DFT results

SnZn₃Au₄La₂ [P-4m2, #115] by r²SCAN -> resistivity times mean free path along worst axis 52.5 ×10⁻¹⁶ Ω m²
Ni₅Hf₃ [Cmcm, #63] by r²SCAN -> resistivity times mean free path along worst axis 26.3 ×10⁻¹⁶ Ω m²
Au₄CuPd₄ [I4/mmm, #139] by r²SCAN -> resistivity times mean free path along worst axis 10.4 ×10⁻¹⁶ Ω m²
Pt₂PdW [P4/mmm, #123] by r²SCAN -> resistivity times mean free path along worst axis 10.6 ×10⁻¹⁶ Ω m²